{"formula": "HgSe3Sn", "sg": "P3m1", "case": "ultrathin sheet, 1 layer", "xc": "PBEsol+D3", "remark": "doubtful", "work function Φ [eV]": 5.92}
{"formula": "PdNiSi2", "sg": "Pmn21", "xc": "DFT (LDA)", "remark": "doubtful: it includes the strain energy of another functional's geometry", "ΔH_f [eV per atom]": -0.55}
{"formula": "Sn4GeSeTe4", "sg": "R3m", "case": "(11-20) surface, 8.7 Å film", "xc": "DFT-PBEsol", "calculated band-gap energy [eV]": 0.47}
{"formula": "Ge7Si4Sn", "sg": "P3m1", "case": "neutral Ge on the Si site (site 1 of 4), 36-atom cell", "xc": "DFT-HSE06", "calculated largest E_g near the Fermi energy [eV]": 0.373, "calculated occupied-unoccupied gap [eV]": 0.373}